DFT results

At the r²SCAN level, Mg2FeSbO6 (P21/m) shows a Néel temperature T_N of 163 K, a mean-field transition temperature T_MF of 350 K, a θ_CW of -318 K, a magnon bandwidth W of 39 meV, a highest magnon speed of 21 km s⁻¹ and a minimum spin-wave velocity of 5.7 km s⁻¹.
At the r²SCAN level, MgCuF5 (Immm, no. 71) shows a net spin moment of 0.0 μ_B/atom.
According to r2SCAN shifted to the HSE06 gap+SOC, Bi2GeSe4 (R-3m, no. 166) has a n_∞ of 5.03, an electronic part of the relative permittivity (ε_el) of 25.3, a refractive index at 589 nm of 5.13, an optical birefringence (λ → ∞) of 0.466, a birefringence at 589 nm of 0.377 and a threshold energy for direct absorption of 1 per micrometer of 0.53 eV.
At the r2SCAN+U level, FeBiO4 (I41/a, no. 88) shows a largest local spin moment inside an integration sphere of 3.83 μB.
According to r²SCAN, Pu2PaBa3O9 (C2/m, no. 12) has a ΔE_hull of 27 meV atom⁻¹, an atomisation energy per atom of 6.40 eV/atom, a crystallographic density D_x of 8.15 g cm⁻³ and an energy of formation including the spin-orbit interaction of -3.441 eV/atom.
At the r²SCAN level, ZrNiAl-type AlPdEr shows a mean atomic volume of 19 Å3/atom.
At the r2SCAN+rVV10 level, C15H9ClO (P21, no. 4) shows a Cl 3p orbital occupancy per atom of 5.1 and a DOS-weighted average of E − E_VBM over occupied Cl 3p states of -3.74 eV.
At the r2SCAN+rVV10 shifted to the HSE06 gap level, C3H10N2TeZn (Pbcm, no. 57) shows a n_∞ of 1.88, an electronic part of the relative permittivity (ε_el) of 3.54, a refractive index at 589 nm of 1.94, an optical birefringence (λ → ∞) of 0.114, a birefringence at 589 nm of 0.130 and an Abbe number of 21.
At the r²SCAN level, AgLaC (C2/m, no. 12) shows a ρλ along the worst axis of 37.5 ×10⁻¹⁶ Ω m².
At the r2SCAN+rVV10 level, HgKRbBr4 (P21/m, no. 11) shows an electron effective mass m* of 0.55 m0.
According to HSE, BiSrF5 (C2/c, no. 15) has a calculated bandgap energy of 6.0 eV.
According to r2SCAN shifted to the HSE06 gap, In2CuNaS4 (I-4, no. 82) has a n_∞ of 2.38, an electronic part of the relative permittivity (ε_el) of 5.67, a refractive index at 589 nm of 2.66, an optical birefringence (λ → ∞) of 0.053, a birefringence at 589 nm of 0.161 and a threshold energy for direct absorption of 1 per micrometer of 1.85 eV.